Calculated properties

compound & space group & method & result \\
\hline
Ba$_2$ScLiO$_4$ & P4/mmm & r²SCAN & volume 17.0 A^3/atom \\
Sr$_2$Mg$_2$PdPtSi$_4$ & C222 & r²SCAN & mean bond length at the Pt site for 4-fold coordination 2.570 Å \\